Calculated properties

amorphous In-Ga-O with In:Ga = 1:2, O atom (bonded to 3 Ga; 3.79 Å from the defect) at an O vacancy holding one H (charge -1; as H on metal; the missing O was bonded to 1 In and 2 Ga; nearest metals Ga at 1.6 Å, In at 1.7 Å, Ga at 2.1 Å, Ga at 3.2 Å and Ga at 3.8 Å) | r2SCAN meta-GGA (remark: not checked against measurements; a learned potential made the glass; metals trap two of the electrons, and in HSE06 such forms are almost never as stable as charge +1; without the cell's charged background, about 0.2 eV higher per unit of positive charge; with the core hole its sign may differ) | initial-state oxygen 1s core-electron binding energy minus its mean value in the film without defects 0.74 eV | O 1s binding energy shift in the initial-state approximation, relative to the same atom without the defect -0.08 eV